DFT results

According to r2SCANh, Ca1 Mg1 O6 Pt2 in R3 has a calculated smallest direct gap of 2.156 eV.

According to DFT (PBEsol), InHgF3 in Pm-3m has a calculated smallest direct gap of 3.087 eV.

According to HISS+SOC, Al2 Bi1 O8 Sb1 in Immm has a calculated smallest direct gap of 3.709 eV.

According to GW (G₀W₀@r2SCAN), Cs2MgH4 in I4/mmm has a calculated smallest direct gap of 5.446 eV.